Computed values

## copper (Cu) (Fm-3m), Mo_Cu + O_i defect complex, supercell size: 108 sites
r²SCAN results
remark: not checked against measurements; only an order of magnitude, with no vibrational entropy
base-10 logarithm of the mass-action constant for pair formation at 100 °C (dilute solution, concentrations per host atom): 10.1
base-10 logarithm of the mass-action constant for pair formation at 400 °C (dilute solution, concentrations per host atom): 5.9